First-principles data

| crystal | symmetry | system | experimental value | theory | remark | result |
|---|---|---|---|---|---|---|
| triclinic C8H6P2O2Te4 | P-1 | external pressure of 1.5 GPa | - | r²SCAN+D3(BJ) | - | mass density 3.717 g/cc; mean nearest-neighbor separation 1.438 Å; P-site bond length averaged over the 3 nearest neighbours 1.783 Å |
| trigonal F6 Li1 Pt1 Rb1 | P312 | - | - | PBEsol | - | mass density 4.473 g/cc; mean nearest-neighbor separation 2.051 Å; cell length a 5.297 Å; cell length c 6.136 Å; Pt-site bond length averaged over the 6 nearest neighbours 1.946 Å |
| triclinic Hf1 I2 S2 | P-1 | - | - | HSE06+D3 | - | mass density 5.278 g/cc; mean nearest-neighbor separation 2.497 Å; cell length a 7.114 Å; b 7.128 Å; cell length c 7.998 Å; average distance from the S site to its first coordination shell 2.047 Å |
| Sr2VSe4 | I4/mmm | - | - | r²SCAN | - | mass density 4.856 g/cc; mean nearest-neighbor separation 2.659 Å; cell length a 4.764 Å; cell length c 16.33 Å; average distance from the Se site to its first coordination shell 2.485 Å |
| rhombohedral C1 Ge1 Sn6 | R3m | - | - | r²SCAN | - | mass density 5.577 g/cc; mean nearest-neighbor separation 2.582 Å; cell length a 4.362 Å; cell length c 43.20 Å; average distance from the Sn site to its first coordination shell 2.747 Å |
| tetragonal Au2 F12 Mg1 | P-4m2 | - | - | HSE06+D3 | - | mass density 4.598 g/cc; mean nearest-neighbor separation 1.931 Å; cell length a 5.956 Å; cell length c 6.580 Å; Mg-site bond length averaged over the 8 nearest neighbours 2.324 Å |
| monoclinic Al1 In5 P6 | C2/m | - | - | PBEsol | - | mass density 5.556 g/cc; mean nearest-neighbor separation 2.646 Å; cell length a 19.86 Å; b 3.798 Å; cell length c 6.609 Å; interaxial angle β in the conventional cell 109.4 deg |
| monoclinic As1 Ba1 Bi1 Mg2 | Cm | Cm ordered phase, 61% dissimilar pairs | - | HSE06 | - | mass density 5.133 g/cc; mean nearest-neighbor separation 2.888 Å; cell length a 8.091 Å; b 14.05 Å; cell length c 8.021 Å; interaxial angle β in the conventional cell 90.06 deg |
| Pb5Se4Te | R3m | - | - | r²SCAN | - | mass density 7.290 g/cc; mean nearest-neighbor separation 2.866 Å; cell length a 5.285 Å; cell length c 41.80 Å; Pb-site bond length averaged over the 4 nearest neighbours 3.006 Å |
| tetragonal Au2 Fe1 N2 Ni5 | I4/mmm | - | - | r²SCAN | - | mass density 11.47 g/cc; mean nearest-neighbor separation 2.063 Å; cell length a 5.395 Å; cell length c 7.672 Å; Ni-site bond length averaged over the 2 nearest neighbours 1.903 Å |
| monoclinic Ga2 La3 Li2 | C2/m | - | - | r²SCAN | - | mass density 5.192 g/cc; mean nearest-neighbor separation 2.912 Å; cell length a 11.29 Å; b 4.852 Å; cell length c 6.708 Å; interaxial angle β in the conventional cell 97.20 deg |
| tetragonal Au1 Pb3 Pd12 | P4/mmm | - | - | r²SCAN | - | mass density 13.10 g/cc; mean nearest-neighbor separation 2.842 Å; cell length a 4.065 Å; cell length c 16.08 Å; Pb-site bond length averaged over the 12 nearest neighbours 2.875 Å |
| orthorhombic Ge1 Ni3 Se4 | Amm2 | - | - | r²SCAN | - | mass density 5.938 g/cc; mean nearest-neighbor separation 2.314 Å |
| orthorhombic Ba3 Mo1 N3 | Cmcm | - | - | r²SCAN | - | mass density 5.826 g/cc; mean nearest-neighbor separation 2.257 Å; cell length a 9.247 Å; b 11.42 Å; cell length c 5.937 Å; Ba-site bond length averaged over the 5 nearest neighbours 2.929 Å |
| monoclinic Mo1 Ta1 W4 | C2/m | - | - | r²SCAN | - | mass density 17.28 g/cc; mean nearest-neighbor separation 2.745 Å; cell length a 10.09 Å; b 3.189 Å; cell length c 6.374 Å; interaxial angle β in the conventional cell 108.4 deg |
| orthorhombic Mg1 Se2 Te2 Zn3 | Cmmm | - | - | r²SCAN | - | mass density 5.993 g/cc; mean nearest-neighbor separation 2.736 Å; cell length a 8.005 Å; b 11.06 Å; cell length c 3.965 Å; Zn-site bond length averaged over the 6 nearest neighbours 2.791 Å |
| trigonal Ag2 Cd3 P4 Zn2 | P-3m1 | - | - | r²SCAN | - | mass density 6.343 g/cc; mean nearest-neighbor separation 2.582 Å; cell length a 4.126 Å; cell length c 14.34 Å; Cd-site bond length averaged over the 12 nearest neighbours 3.102 Å |
| In5P2As2Sb | C2 | - | - | r²SCAN | - | mass density 5.281 g/cc; mean nearest-neighbor separation 2.607 Å; cell length a 13.64 Å; b 6.117 Å; cell length c 9.651 Å; interaxial angle β in the conventional cell 134.9 deg |
| cubic N8 Si5 Zr1 | F-43m | - | - | PBEsol | - | mass density 4.431 g/cc; mean nearest-neighbor separation 1.860 Å; cell length a 8.017 Å; Zr-site bond length averaged over the 4 nearest neighbours 1.976 Å |
| HfIrPd | Cmcm | - | - | r²SCAN | - | mass density 15.66 g/cc; mean nearest-neighbor separation 2.690 Å; cell length a 4.400 Å; b 8.675 Å; cell length c 5.301 Å; Pd-site bond length averaged over the 12 nearest neighbours 2.876 Å |
| cubic Gd3 In5 O12 | Ia-3d | - | - | PBEsol | - | mass density 7.412 g/cc; mean nearest-neighbor separation 2.112 Å; cell length a 13.04 Å; average distance from the In site to its first coordination shell 2.104 Å |
| monoclinic S2 Se3 Te3 Ti4 | Pm | - | - | r²SCAN+rVV10 | - | mass density 5.102 g/cc; mean nearest-neighbor separation 2.549 Å; cell length a 6.139 Å; b 3.544 Å; cell length c 13.28 Å; interaxial angle β in the conventional cell 99.64 deg |
| Pr2O2Te | P-3m1 | - | - | PBEsol | - | mass density 7.322 g/cc; mean nearest-neighbor separation 2.507 Å; cell length a 3.955 Å; cell length c 7.392 Å; Te-site bond length averaged over the 6 nearest neighbours 3.206 Å |
| MoCo2Ti | I-4m2 | at 10 GPa | - | r²SCAN | - | mass density 8.864 g/cc; mean nearest-neighbor separation 2.511 Å; minimum nearest-neighbour distance for Mo 2.511 Å |
| hexagonal Al1 Fe1 U1 | P-62m | - | a = 6.672 Å (Fe2P type) | PBEsol | - | mass density 11.28 g/cc; mean nearest-neighbor separation 2.575 Å; cell length a 6.425 Å; cell length c 3.964 Å; Al-site bond length averaged over the 12 nearest neighbours 2.791 Å |
| LaPt3B | P4mm | - | - | r²SCAN | - | mass density 14.55 g/cc; mean nearest-neighbor separation 2.326 Å; cell length a 4.040 Å; cell length c 5.140 Å; La-site bond length averaged over the 16 nearest neighbours 3.175 Å |
| rhombohedral Cr2 N5 Ru2 V1 | R3m | - | - | PBEsol | doubtful | mass density 7.768 g/cc; mean nearest-neighbor separation 1.971 Å; cell length a 2.953 Å; cell length c 36.27 Å; Ru-site bond length averaged over the 6 nearest neighbours 2.162 Å |
| cubic Ba2 Co1 La1 O6 | Fm-3m | - | - | r²SCAN | - | mass density 6.448 g/cc; mean nearest-neighbor separation 2.129 Å; cell length a 8.366 Å; Co-site bond length averaged over the 6 nearest neighbours 1.862 Å |
| monoclinic Co1 Cr2 Ni1 Rh2 | Pm | - | - | r²SCAN | - | mass density 10.08 g/cc; mean nearest-neighbor separation 2.481 Å; cell length a 4.410 Å; b 4.072 Å; cell length c 4.484 Å; interaxial angle β in the conventional cell 119.1 deg |
| hexagonal ScAlO3 (scandium aluminate) | P63/mmc | - | ScAlO3 (perovskite, Pnma): density 4.28 g/cm³ | PBEsol | - | mass density 3.588 g/cc; mean nearest-neighbor separation 1.999 Å; cell length a 3.260 Å; cell length c 12.06 Å; Al-site bond length averaged over the 6 nearest neighbours 2.077 Å |
| tetragonal Ni5 P1 Tl1 | P4/mmm | - | - | r²SCAN | - | mass density 10.09 g/cc; mean nearest-neighbor separation 2.333 Å; cell length a 3.674 Å; cell length c 6.444 Å; Tl-site bond length averaged over the 12 nearest neighbours 2.658 Å |
| monoclinic ordered SnS1.5Se0.5 | Pm | - | - | HSE06+D3 | - | mass density 4.650 g/cc; mean nearest-neighbor separation 2.579 Å |